DFT results

ZrSiO4 [I41/amd], C migration by the interstitial mechanism, path: the lowest for long-range travel along one line, charge -2 by r2SCAN (remark: a rival form or path lies close; not checked against measurements) => ΔP_min, lowest principal value of the transition-state elastic dipole tensor less the orientational average of the ground-state one (P > 0 for expansion) -22.7 eV, second-largest eigenvalue of the migration dipole tensor P_sad − ⟨Pgs⟩, ground state averaged over its orientations, positive sign for dilation -8.5 eV, max. principal value of the migration dipole tensor, transition state minus orientational average of the ground state (> 0 for expansion) -1.2 eV
Si2 Zr1 [No. 63], vacancy-mediated migration of cobalt, Zr-site substitution with a V_Zr partner, c < a < b setting by optB86b-vdW on r²SCAN geometries (remark: the same calculation in r2SCAN missed its lab check) => diffusion activation energy at constant vacancy concentration 2.93 eV
wurtzite GaN, phosphorus–calcium defect pair (P(N)–Ca(Ga)), μ_tot(q = +3) = 0 μB, μ_tot(q = +2) = 1 μB, q = +2 in a metastable atomic configuration by HSE06 (remark: it has rearranged away from the named sites; one charge is never the lowest (negative U); the same atoms are lower as another defect; a lower electronic state was found; the carrier changes its orbital on the way; one vibration describes it poorly; such barriers missed their lab check, and real ones can be far lower) => Marcus activation energy for electron capture by the defect in charge state +3 0.05 eV, classical hole-capture energy barrier from the crossing of the configuration-coordinate curves, initial charge +2 0.74 eV, ΔEb for h⁺ capture (Marcus), initial charge state +2 0.16 eV
Nb [Im-3m], interstitial Cl, most stable site, Cl next to 6 Nb, Cl taken from Cl2 gas by r2SCAN (remark: not checked against measurements) => E_sol (no ZPE) 0.65 eV, ZPE-corrected solution energy 0.70 eV